Computed values

Q: What does r²SCAN give for the Ir1 Sc1 Y1(10-10) surface in P-62m (t<sub>film</sub> = 12.2 Å)?
A: The workfunction is 2.92 eV.